{"compound": "rhombohedral Ca3GeSe3S", "space_group": "R3m", "method": "r2SCAN+rVV10", "hydrogenic donor binding energy [meV]": 2.7, "a_B* of a hydrogen-like donor [angstrom]": 50.8, "total (electronic + ionic) dielectric constant ε_0 for screening of a point charge": 58.4}